{"formula": "ZrO2:Y,Gd (antipolar Pbca, Y = 3.12% of cations, Gd = 3.12% of cations, compensating V_O = 1.56% of O sites)", "case": "fully relaxed Zr30YGdO63 supercell, one special quasi-random structure", "xc": "r2SCAN+rVV10", "average effective coordination number of O": 3.4, "average bond distance of O to its bonded neighbors [Å]": 2.150}
{"formula": "CH3C(CH2)OH_ads on iridium (100)", "xc": "detailed balance with unit sticking on optB88-vdW//rev-vdW-DF2", "remark": "the same calculation in rev-vdW-DF2 missed its lab check on binding energies", "log10 k_des(200 °C) in s⁻¹": -0.3, "log10 k_des(300 °C) in s⁻¹": 2.9, "log10 k_des(400 °C) in s⁻¹": 5.1}